Simulation summary

Cu4 Hf1 In1 (#216), (111) surface plane
functional: DFT (r2SCAN)
adsorption energy of Cl by the try's functional: -1.39 eV
adsorption energy of OH by the try's functional: -0.76 eV
adsorption energy of Cl less that of OH by the try's functional: -0.63 eV